DFT results

* In2Po5 [C2/m], 2D sheet, 1 ML: r2SCAN+D4 electron affinity χ 3.63 eV
* (110) intermetallic LaAuSn surface [F-43m], film thickness 4.9 Å: r2SCAN+D3(BJ) electron affinity χ 2.94 eV
* (11-20) Al2As2BP surface [P3m1], film thickness 9.4 Å: r2SCAN electron affinity χ 4.35 eV
* (100) Br2Cl4Cs2Hf surface [C2/m], film thickness 6.4 Å: TM electron affinity χ 2.18 eV
* CuZrF6 [C2/m], (100) surface, 8.6 Å film: r2SCAN+rVV10 electron affinity χ 7.65 eV
* Cs2PaF7 (cesium protactinium fluoride) [C2/c], (001) surface plane, film thickness 10.4 Å: PBEsol electron affinity χ 3.60 eV
* (100) AsIn6P5 surface [C2], film thickness 18.8 Å: PBEsol electron affinity χ 4.32 eV
* BiCuP2Se6 [R-3], 2D sheet, 1 ML: HSEsol (remark: doubtful) electron affinity χ 4.08 eV
* K4AgCl5 [I4], (100) surface, 19.1 Å film: r2SCAN electron affinity χ 1.79 eV
* Ag2Se [Pnma], (010) surface, 4.8 Å film: r2SCAN electron affinity χ 3.56 eV
* GeTe, Se substituting for Te in a sheet, 6.25% Se: HISS+SOC (remark: doubtful: differences from other cells or methods may come from unequal k-meshes, smearings or other settings) electron affinity χ 3.39 eV
* Y4Zr3O12 [R-3], (10-11) surface, 9.6 Å film: r2SCAN electron affinity χ 1.39 eV